Computed values

r²SCAN+rVV10 run on GaAlBN3 [P3m1, trigonal] finished: calculated bandgap = 1.8 eV
DFT (PBEsol) run on MgAg2SiS4 [I-4, tetragonal] finished: calculated bandgap = 1.7 eV